First-principles data

Calculations on a single rhodium adatom at a close-packed step of Mo(110) with RPBE yield a relative energy of the lower-edge step site (terrace = 0) of -0.182 eV.
With PBEsol, we obtain for a single Rh adatom at an Mg-substituted B-type step of Rh(111), with every second edge atom replaced by Mg (remark: the adatom is metastable, as it's lower once it enters or rearranges the surface; the added element's arrangement is assumed) a relative energy of the lower-edge step site (terrace = 0) of -0.895 eV.
Calculations on a single Cu adatom at an Sn-substituted A-type step of Cu(111), with every second edge atom replaced by Sn with RPBE (remark: the adatom is metastable, as it's lower once it enters or rearranges the surface; the added element's arrangement is assumed) yield a relative energy of the lower-edge step site (terrace = 0) of -0.498 eV.
With r²SCAN+rVV10, we obtain for a single copper adatom at the B-type step edge, with its triangular microfacet, on iridium (111) (remark: the program warned about an electronic state) a relative energy of the lower-edge step site (terrace = 0) of -0.694 eV.
With PBEsol, we obtain for a single ruthenium adatom at a B step with a triangular microfacet on Ru(0001), with Co in every third edge site (remark: functionals disagree on its spin; the added element's arrangement is assumed) a relative energy of the lower-edge step site (terrace = 0) of -0.620 eV.
With r²SCAN+rVV10, we obtain for a single W adatom at a square-microfacet (A-type) step on the Pt(111) surface (remark: the adatom is metastable, as it's lower once it enters or rearranges the surface; the slab's magnetism may be an artefact) a relative energy of the lower-edge step site (terrace = 0) of -1.626 eV.
With RPBE, we obtain for a single Al adatom at a B step (with a triangular microfacet) of Co(0001) a relative energy of the lower-edge step site (terrace = 0) of -0.572 eV.